## OH-terminated amorphous Al₂O₃ (7.2 OH nm⁻²), Al atom (in C2H6Al; bonded to 2 C, and to 2 O of the surface) of the adsorbed product of the step O-H* + AlMe3 → O-AlMe2* + CH4, coverage 0.90 per nm²
PBEsol ΔSCF on r2SCAN+rVV10 geometries results
remark: its lab check passed, but had no case like this; one small patch, and a learned potential made the glass; the surface is metastable, as it has a lower form; its calibration, in a metal, may not carry over; the product may have lower forms
Al 2p3/2 binding energy (referenced to the vacuum level of the adsorbate-free surface, calibrated to one measured line): 78.45 eV

## AlN(0001), with three F for every four top Al atoms, surface Al atom (bonded to 3 N and F; 1.8 Å below the adsorbate-free surface's top heavy atom) beside intact adsorbed AlMe2Cl, coverage 1.00 per nm²
HSE06 ΔSCF on r2SCAN+rVV10 geometries results
remark: its lab check passed, but had no case like this; the slab has an unscreened polarization field; the slab's own field lowers the top's lines by roughly 0.55 eV against the substrate's; its calibration, in a metal, may not carry over; at best metastable, as a reacted form is lower; a bond of the surface opens
Al 2p3/2 binding energy (referenced to the vacuum level of the adsorbate-free surface, calibrated to one measured line): 80.97 eV

## uncovered (111) face of aluminum, surface Al atom (bonded to 2 Al, and to O and C of the adsorbate; 1.1 Å above the adsorbate-free surface's top heavy atom) beside the adsorbed product of the step OMe* → O* + CH3* (earlier: OMe is adsorbed alone), coverage 0.91 per nm²
RPBE ΔSCF on r2SCAN+rVV10 geometries results
remark: its lab check passed, but had no case like this; the product may have lower forms
Al 2p3/2 core-level binding energy (CLBE, Fermi-level reference, aligned to one measured peak): 73.03 eV
XPS chemical shift of Al 2p3/2 from the substrate component: 0.39 eV